One N2 molecule in Al$_{2}$O$_{3}$ in the amorphous state (migration bottleneck of one amorphous cell, 5 Al and 5 O in the ring, nearest atom of the unperturbed glass 0.79 Å from the centre, shortest contact N···Al = 2.18 Å, at the saddle point) was studied in r2SCAN+rVV10 (remark: a learned potential made the glass; bonds of the glass change; for the intact gas, which may also react with the glass; a lower path may be missing), where its QTAIM charge of the molecule equals -0.24 e, its molecular bond length equals 1.128 Å, its largest shift in position of a host atom equals 1.52 Å, its glass deformation energy E$_{def}$ equals 2.45 eV and its ΔE$_{strain}$ remaining in the host after gas removal equals 0.98 eV.
One NO molecule in hydrogenated amorphous silicon carbonitride (SiCN:H) with 39% H (modelled as Si36N22C28H54) (at one cell's bottleneck, centred 1.97 Å from the nearest atom of the undisturbed glass, closest contact N to H 2.09 Å, at the transition state) was studied in r2SCAN+rVV10 (remark: the glass is a bond-switching model; the search can miss sites where the gas takes an electron or reacts), where its QTAIM charge of the molecule equals -0.05 e, its on-molecule spin as a fraction of the free-molecule spin (S/S$_{free}$) equals 0.96, its molecular bond length equals 1.166 Å, its largest shift in position of a host atom equals 0.32 Å and its glass deformation energy E$_{def}$ equals 0.12 eV.
One CH4 molecule in OSG (SiCOH) with two methyl groups per three Si atoms (modeled as Si$_{27}$C$_{18}$O$_{45}$H$_{54}$) (at the transition state in the bottleneck of one cell, centered 2.17 Å from the nearest atom of the unperturbed glass, shortest contact H···H 2.23 Å) was studied in r2SCAN+rVV10 (remark: the glass is a bond-switching model), where its QTAIM charge of the molecule equals -0.01 e, its greatest distance between bonded atoms of the molecule equals 1.091 Å, its largest shift in position of a host atom equals 1.28 Å and its glass deformation energy E$_{def}$ equals 0.20 eV.
One H2O molecule in TiO$_{2}$ in the amorphous state (most favorable site in one cell, center to nearest glass atom 1.9 Å before insertion, shortest contact after insertion 1.45 Å for H–O, no thermal motion) was studied in r2SCAN+rVV10 (remark: a learned potential made the glass; for the intact gas, which may also react with the glass), where its QTAIM charge of the molecule equals 0.00 e, its greatest distance between bonded atoms of the molecule equals 1.017 Å, its largest shift in position of a host atom equals 0.61 Å and its glass deformation energy E$_{def}$ equals 1.04 eV.
One H2O molecule in amorphous AlN (at one cell's lowest site, centred 1.83 Å from the nearest atom of the undisturbed glass, closest contact H to N 1.36 Å, at rest) was studied in r2SCAN+rVV10 (remark: a learned potential made the glass; bonds of the glass change; for the intact gas, which may also react with the glass), where its QTAIM charge of the molecule equals -0.27 e, its greatest distance between bonded atoms of the molecule equals 1.055 Å, its largest shift in position of a host atom equals 0.37 Å and its glass deformation energy E$_{def}$ equals 1.46 eV.
Within r2SCAN+rVV10, one H2O molecule in low-density amorphous SiO$_{2}$ (TS geometry at one supercell's bottleneck, centred 3.02 Å from the nearest atom of the empty host, with a closest H–O contact of 2.19 Å) (remark: the glass is a bond-switching model; what the saddle joins is unconfirmed; a lower path may be missing; the top is approximate, as no saddle converged) is found to have a QTAIM charge of the molecule of -0.02 e, a greatest distance between bonded atoms of the molecule of 0.967 Å, a largest shift in position of a host atom of 0.05 Å and a glass deformation energy E$_{def}$ of 0.01 eV.
Within r2SCAN+rVV10, one NH3 molecule in a-BN with sp² hybridization (most favorable site in one cell, center to nearest glass atom 2.39 Å before insertion, shortest contact after insertion 1.55 Å for N–B, no thermal motion) (remark: the glass is a bond-switching model; bonds of the glass change; for the intact gas, which may also react with the glass; counted from a lower form of the glass) is found to have a QTAIM charge of the molecule of -0.04 e, a greatest distance between bonded atoms of the molecule of 1.092 Å, a largest shift in position of a host atom of 1.95 Å and a glass deformation energy E$_{def}$ of 0.94 eV.
One H2 molecule in amorphous SiO2 with one OH group to six Si (modelled as Si36O75H6) (at one cell's lowest site, centred 2.91 Å from the nearest atom of the undisturbed glass, closest contact H to H 2.71 Å, at rest) was studied in r2SCAN+rVV10 (remark: the glass is a bond-switching model), where its QTAIM charge of the molecule equals 0.00 e, its molecular bond length equals 0.746 Å, its largest shift in position of a host atom equals 0.02 Å and its glass deformation energy E$_{def}$ equals 0.00 eV.
One triplet O2 molecule in amorphous SiOCN with 11 at.% H (Si$_{40}$O$_{40}$N$_{18}$C$_{10}$H$_{14}$ model) (at one cell's bottleneck, in a ring of 11 Si, 1 C, 3 N and 7 O atoms, centred 2.2 Å from the nearest atom of the undisturbed glass, closest contact O to H 2.36 Å, at the transition state) was studied in r2SCAN+rVV10 (remark: the glass is a bond-switching model; the search can miss sites where the gas takes an electron or reacts), where its QTAIM charge of the molecule equals -0.02 e, its on-molecule spin as a fraction of the free-molecule spin (S/S$_{free}$) equals 0.99, its molecular bond length equals 1.226 Å, its largest shift in position of a host atom equals 0.14 Å and its glass deformation energy E$_{def}$ equals 0.04 eV.
Within r2SCAN+rVV10, one H2O molecule in ZrO$_{2}$ in the amorphous state (most favorable site in one cell, center to nearest glass atom 2.34 Å before insertion, shortest contact after insertion 1.57 Å for H–O, no thermal motion) (remark: a learned potential made the glass; for the intact gas, which may also react with the glass) is found to have a QTAIM charge of the molecule of -0.01 e, a greatest distance between bonded atoms of the molecule of 1.024 Å, a largest shift in position of a host atom of 0.22 Å and a glass deformation energy E$_{def}$ of 0.44 eV.
One NH3 molecule in B/P co-doped amorphous silica (3 B and 2 P per 14 Si, Si$_{28}$B$_{6}$P$_{4}$O$_{75}$ supercell) (most favorable site in one cell, center to nearest glass atom 2.18 Å before insertion, shortest contact after insertion 1.67 Å for N–B, no thermal motion) was studied in r2SCAN+rVV10 (remark: the glass is a bond-switching model), where its QTAIM charge of the molecule equals 0.07 e, its greatest distance between bonded atoms of the molecule equals 1.025 Å, its largest shift in position of a host atom equals 0.45 Å and its glass deformation energy E$_{def}$ equals 1.36 eV.
One H2 molecule in Si$_{2}$N$_{2}$O in the amorphous state (transition-state structure in a ring of 6 Si, 2 N and 4 O atoms at the bottleneck of a single cell, with a closest contact of 2.13 Å (H–O), centered 1.97 Å from the nearest atom in the unperturbed amorphous network) was studied in r2SCAN+rVV10 (remark: a learned potential made the glass), where its QTAIM charge of the molecule equals -0.01 e, its molecular bond length equals 0.734 Å, its largest shift in position of a host atom equals 0.24 Å and its glass deformation energy E$_{def}$ equals 0.23 eV.
One NH3 molecule in OSG (SiCOH) with one methyl group per three Si atoms (modeled as Si$_{30}$C$_{10}$O$_{55}$H$_{30}$) (at one cell's bottleneck, in a ring of 13 Si and 13 O atoms, centred 1.11 Å from the nearest atom of the undisturbed glass, closest contact H to H 2.08 Å, at the transition state) was studied in r2SCAN+rVV10 (remark: the glass is a bond-switching model; a lower path may be missing; the top is approximate, as no saddle converged), where its QTAIM charge of the molecule equals 0.01 e, its greatest distance between bonded atoms of the molecule equals 1.018 Å, its largest shift in position of a host atom equals 1.82 Å and its glass deformation energy E$_{def}$ equals 0.53 eV.
One HCl molecule in amorphous Si-O-C network in which 9% of the atoms are C and none are H (model stoichiometry Si$_{42}$C$_{10}$O$_{64}$) (most favorable site in one cell, center to nearest glass atom 3.26 Å before insertion, shortest contact after insertion 2.03 Å for H–O, no thermal motion) was studied in r2SCAN+rVV10 (remark: the glass is a bond-switching model; for the intact gas, which may also react with the glass), where its QTAIM charge of the molecule equals 0.00 e, its molecular bond length equals 1.291 Å, its largest shift in position of a host atom equals 0.03 Å and its glass deformation energy E$_{def}$ equals 0.02 eV.
Within r2SCAN+rVV10, one H2 molecule in amorphous HfO2 (at one cell's bottleneck, in a ring of 5 Hf and 5 O atoms, centred 0.88 Å from the nearest atom of the undisturbed glass, closest contact H to O 1.74 Å, at the transition state) (remark: a learned potential made the glass; bonds of the glass change; for the intact gas, which may also react with the glass) is found to have a QTAIM charge of the molecule of -0.01 e, a molecular bond length of 0.769 Å, a largest shift in position of a host atom of 1.42 Å and a glass deformation energy E$_{def}$ of 0.64 eV.
Within r2SCAN+rVV10, one triplet O2 molecule in fluorine-doped silicate glass (SiOF) with 7 at% F (Si$_{36}$F$_{8}$O$_{68}$ supercell) (at one cell's bottleneck, in a ring of 11 Si and 11 O atoms, centred 2.22 Å from the nearest atom of the undisturbed glass, closest contact O to O 2.60 Å, at the transition state) (remark: the glass is a bond-switching model; the search can miss sites where the gas takes an electron or reacts) is found to have a QTAIM charge of the molecule of -0.03 e, an on-molecule spin as a fraction of the free-molecule spin (S/S$_{free}$) of 0.99, a molecular bond length of 1.224 Å, a largest shift in position of a host atom of 0.63 Å and a glass deformation energy E$_{def}$ of 0.27 eV.